DFT results

H₂O* + F* → HF* + OH* on Ir(211) by optB88-vdW//rev-vdW-DF2 (remark: not checked against measurements) -> reaction energy (each species adsorbed separately) 0.13 eV
reaction in water of the HF₂⁻ anion with the silicon nitride model compound Si(NH₂)(OH)₂-NH₂ to break the Si–N bond, associative attack at 1 molar etchant, with 3 more water molecules included explicitly by ωB97M-V/SMD//B3LYP-D4 (remark: this method missed its lab check; ωB97M-V's Si-N barriers are far below those from measured etch rates) -> Gibbs energy barrier at 25 °C (largest rise from the reactants or any minimum reached first) 38.1 kJ/mol, log10 of the Eyring rate per bond in s⁻¹ (25 °C, 1 mol/L of etchant) 6.1, log10 of the second-order Eyring rate constant per bond in L mol⁻¹ s⁻¹ (25 °C, dilute limit) 6.1
(110) face of bare molybdenum, ordered monolayer of the phosphonic acid C12H24F3O3P (R-PO(OH)2 → RPO3H* + ½ H2, R = 12,12,12-trifluorododecyl) by BEEF-vdW on rev-vdW-DF2 geometries (remark: this kind of calculation missed its lab check) -> packing density with the lowest energy per molecule (out of 3.58, 4.09 and 4.77) 3.58 molecules/nm²
2H-AlN, magnesium-on-aluminum substitution, at the chemical-potential limit giving the lowest formation energy, Δμ(Mg) = -0.85 eV, Δμ(Al) = -2.23 eV (elemental references) by r2SCAN with HSE06 band edges (remark: not checked against measurements) -> formation energy with Fermi level at valence band top (charge -1) 3.24 eV, formation energy with Fermi level in mid gap 0.44 eV
the aqueous cleavage of the Si-O bond of Si(OH)-O at a bridgehead of the cage Si(OSiH2O)3SiH (a cluster model of SiO2) by HF with H3O⁺, 3 further explicit waters, etchant at 1 mol/L, its parts already together, associative path by ωB97M-V/C-PCM//B3LYP-D4 (remark: this method missed its lab check) -> Gibbs energy barrier at 25 °C (largest rise from the reactants or any minimum reached first) 81.8 kJ/mol, log10 of the Eyring rate per bond in s⁻¹ (25 °C, 1 mol/L of preassociated etchant) -1.5
substrate-free TiO₂ film (tetragonal rutile, P42/mnm) with (100) orientation and 8 layers of cations, nothing adsorbed on either face by PBEsol on r2SCAN+rVV10 geometries (remark: not checked against measurements) -> surface energy (mean of both faces) 0.82 J/m², magnitude of the difference between its faces' vacuum levels 0.01 eV
F_O in an amorphous-SiO₂ stack between Ru(0001) electrodes carrying 1.1×10¹⁴ additional O per cm², interface 1, a-SiO₂ side, 10.4 Å from the electrode's surface plane, site bonded to 2 Si, 10.5×10¹³ /cm² by r2SCAN meta-GGA (remark: one site in one model; the defect moves or rebonds away from this site; a lone defect's would differ; not checked against measurements) -> formation energy at the electrode's Fermi level (against F2 molecules and O2 molecules) 2.22 eV
bare GaN(10-10), surface N atom (bonded to 3 Ga, and to Hf of the adsorbate; level with the adsorbate-free surface's top heavy atom) beside the adsorbed product of the step Hf(NMe2)4 → Hf(NMe2)3* + NMe2*, coverage 1.01 per nm² by r2SCAN+rVV10 (remark: the product may have lower forms) -> shortest bond length N-Ga 1.93 Å, longest bond length N-Ga 1.95 Å, bond length N-Hf (to the adsorbate) 2.13 Å
Ce-substituted polar orthorhombic HfO₂ (6.25% of cation sites) with plane-by-plane dopant filling of adjacent cation planes normal to the Pca2_1 c axis, Hf₃₀Ce₂O₆₄ supercell, cell shape and volume relaxed to zero stress by HSE06 hybrid DFT (remark: not checked against measurements) -> Hill bulk modulus 217 GPa, Hill shear modulus 113 GPa
InGaZnO₄ in a low-density amorphous state at 4.75 g/cm³, O atom (bonded to 3 In and 1 Zn; 3.35 Å from the defect) at an O vacancy (charge +2; the missing O was bonded to 3 In; nearest metals In at 2.2 Å, In at 2.3 Å, In at 2.6 Å, Ga at 3.3 Å and Zn at 3.7 Å) by LAK on r2SCAN geometries (remark: such values missed their lab check; a learned potential made the glass; includes a lasting rearrangement of the glass) -> quadrupole coupling C_Q of ¹⁷O 2.13 MHz
amorphous oxide with a metal composition of In:Ga:Zn = 3:1:2, O atom (neighbours Zn at 2.00 Å (which has 4 O), Zn at 2.05 Å (4 O), In at 2.14 Å (5 O), In at 2.29 Å (4 O); 2.5 Å from the defect) at an O vacancy (charge +1; the missing O was bonded to 3 In and 1 Ga; nearest metals In at 2.0 Å, In at 2.2 Å, In at 2.3 Å, Ga at 2.9 Å and Zn at 3.2 Å) by LAK on r2SCAN geometries (remark: a learned potential made the glass; this form is never the stable one in HSE06) -> net s spin on the atom (in its PAW sphere) 0.009 electrons, net p spin on the atom (in its PAW sphere) 0.093 electrons
fluorite CaF₂, fluorine-site vacancy, charge -1, atom: F with 4 Ca at 2.30 to 2.39 Å, 2.8 Å from the defect by r2SCAN ΔSCF (remark: such values missed their lab check, which had only other elements) -> core-level F 1s binding-energy shift (relative to the perfect crystal) -1.01 eV, initial-state part of the F 1s shift (relative to the perfect crystal) -0.65 eV, final-state (screening) part of the F 1s shift (relative to the perfect crystal) -0.36 eV
β-Ga₂O₃ (space group C2/m) doped with 9.5×10²⁰ cm⁻³ Sb substituting for 2.5% of the Ga, periodic array of neutral dopants, site beside 6 O, at the undoped r2SCAN lattice, site symmetry m by r2SCAN meta-GGA (remark: not checked against measurements) -> mean nearest-neighbor distance of Sb 2.219 Å, shortest nearest-neighbor distance of Sb 2.170 Å, longest nearest-neighbor distance of Sb 2.290 Å, displacement of Sb from the lattice site 0.14 Å, mean nearest-neighbor distance of the replaced atom in the undoped host 1.998 Å, mean linear lattice strain if the cell were freed 0.455 %
isolated neutral Kr–Ir diatomic system, lowest-lying state found, unrestricted orbitals by scalar-relativistic r2SCAN -> net number of unpaired spins (0.8 Å apart) 1, net number of unpaired spins (0.9 Å apart) 1, net number of unpaired spins (1 Å apart) 1, net number of unpaired spins (1.1 Å apart) 1, net number of unpaired spins (1.2 Å apart) 1, net number of unpaired spins (1.3 Å apart) 1
amorphous HfO₂ with 6.7 OH/nm², reaction O-[C3H9Si]* + Hf(NMe2)4 → O-Hf(NMe2)3* + [C3H9Si]NMe2 (Hf(NMe2)4 = tetrakis(dimethylamido)hafnium) at a full inhibitor layer of (diethylamino)trimethylsilane (bound by SiMe3(NEt2) + H* → SiC3H9* + C4H11N; 2.5 per nm²), less one molecule per cell,, simulation cell cross-section 1.19 nm² by r2SCAN+rVV10 (remark: not checked against measurements; an unconfirmed saddle; one patch of a glass that a learned potential made; other bonds change too) -> transition-state energy (relative to the separated reactants) 0.28 eV, activation barrier (from the adsorbed state) 1.32 eV
β-Si3N4(0001) with 6.0 OH and 6.0 NH per nm², ordered monolayer of the silanetriol C11H26O4Si (O-H* + R-Si(OH)3 → O-Si(OH)2R* + H2O, R = 11-hydroxyundecyl), 4 molecules per nm², 2 per cell by BEEF-vdW on rev-vdW-DF2 geometries (remark: this kind of calculation missed its lab check; such changes were mostly too negative; the silanes aren't cross-linked) -> change in work function on coating (the step in the vacuum level, with no band bending) -0.99 eV
NiAs-type PtBi, r2SCAN lattice parameters and atomic positions by LAK -> product ρλ of resistivity and mean free path (constant mean free path, along a) 9.14 ×10⁻¹⁶ Ω m², product ρλ of resistivity and mean free path (constant mean free path, along c) 12.3 ×10⁻¹⁶ Ω m², product ρλ of resistivity and mean free path (constant mean free path, from the conductivity's mean over directions) 10.0 ×10⁻¹⁶ Ω m²
loss of F⁻ from AsF₂Br on gas-phase electron attachment to leave neutral AsFBr by r2SCAN-D4//ωB97X-D3(BJ) (remark: not checked against measurements) -> thermochemical threshold energy at 0 K 1.39 eV
interstitial H near the interface of pseudomorphic Si0.75Ge0.25 on Si(001), 1.3 Å into the Si0.75Ge0.25 from interface 1, bonded to 2 Si at charge +1, bonded to 1 Si at charge -1 by TASK (remark: one site in one model; a metastable level in HSE06; the same calculation in HSE06 missed its lab check) -> transition level above valence band of Si0.75Ge0.25 (0/-1) 0.30 eV
Pd grown pseudomorphically on the clean TiC(100) surface by r2SCAN+rVV10 -> biaxial misfit strain (positive if stretched) (against its own fcc (100)) 11.1 %, biaxial misfit strain (positive if stretched) (against bcc (100) at the same volume per atom) -1.1 %
gaseous WHF3⁻, doublet, anion of: trifluorohydridotungsten by ωB97X-D3(BJ) (remark: a ground state's spin is unsure) -> largest F-W-H angle 180 degrees
Si(111) whose top-layer Si atoms each carry one F, etch step (*Si)3Si• + SF4(g) → (*Si)3SiF + SF3(g) (the dangling bond taking F from SF4), 1.15 nm^2 surface supercell by transition-state theory on RPBE//r2SCAN+rVV10 (remark: r2SCAN+rVV10 missed its lab check on barriers; semilocal DFT tends to lower or remove radicals' barriers) -> log10 of the rate of crossing the barrier in s⁻¹ (from the gas at 1 Torr, per free site, 25 °C) -3.8, log10 of the rate of crossing the barrier in s⁻¹ (from the gas at 1 Torr, per free site, 250 °C) -1.3, log10 of the rate of crossing the barrier in s⁻¹ (from the gas at 1 Torr, per free site, 600 °C) 0.2
gas-phase SiH₃⁺ formation via e⁻ + Zr(SiH₃)Cl₃ → ZrCl₃ + SiH₃⁺ + 2e⁻ by CCSD(T)//ωB97X-D3(BJ) (remark: not checked against measurements) -> thermochemical threshold energy at 0 K 10.46 eV
isolated neutral Rb–Mo diatomic system, collision: head-on, energy: CM frame, electronic state: lowest found by scalar-relativistic r2SCAN (remark: not checked against measurements) -> distance of closest approach (at 1000 eV) 0.646 Å, distance of closest approach (at 3000 eV) 0.4632 Å
Al(C₂H₅)Cl₂* dissociation into AlCl₂* and C₂H₅* on the Al/Sc-terminated Al₃Sc(111) surface by RPBE//rev-vdW-DF2 -> activation barrier from the adsorbed reactant 0.88 eV, energy of the transition state relative to the gas-phase reactant 0.15 eV
the gas-phase dissociation MgEt(OH)⁻ → Mg(OH) + C2H5⁻ by ωB97M-V//ωB97X-D3(BJ) (remark: not checked against measurements) -> dissociation energy at 0 K 2.84 eV
the gas-phase reaction ScF3 + H2O → ScF2(OH) + HF by CCSD(T)//PBE0-D3(BJ) (remark: not checked against measurements) -> reaction enthalpy at 298 K 44.7 kJ/mol
B2 LaMg (Pm-3m), r2SCAN structure by LAK + Boltzmann transport with a constant mean free path (remark: the same calculation in r2SCAN missed its lab check) -> ordinary weak-field Hall coefficient at 295 K (negative if electron-like) -0.849 ×10⁻¹⁰ m³/C
Ti2PbC (P63/mmc), r2SCAN structure by HSE06 + Boltzmann transport with a constant relaxation time (remark: the same calculation in r2SCAN missed its lab check on Hall coefficients for a constant mean free path; so anisotropic that a polycrystal's value can lie far from the mean) -> ordinary weak-field Hall coefficient at 295 K (negative if electron-like) (field along a) -4.72 ×10⁻¹⁰ m³/C, ordinary weak-field Hall coefficient at 295 K (negative if electron-like) (field along c) -1.87 ×10⁻¹⁰ m³/C, ordinary weak-field Hall coefficient at 295 K (negative if electron-like) (averaged over directions) -3.77 ×10⁻¹⁰ m³/C
Cu(111) with 25% of its top-layer atoms replaced by Zn by DFT (PBEsol) (remark: the added element's arrangement is assumed) -> work function 4.79 eV
BeTe (F4̄3m), 1/2[11̄0](111) slip, shuffle set by HSE06 on r2SCAN geometries (remark: not checked against measurements) -> unstable stacking fault energy (relaxed only along the normal) 1219 mJ/m²
clean (0001) surface of ruthenium, Zr atom (bonded to 3 N and 5 C) of intact adsorbed ZrCp(NMe2)3, θ = 0.99 nm⁻² by RPBE ΔSCF on r2SCAN+rVV10 geometries (remark: its lab check passed, but had no case like this; its calibration, in a metal, may not carry over; less sure for a transition metal in a compound) -> core-level Zr 3d5/2 binding energy (from the Fermi level, calibrated to one measured line) 180.34 eV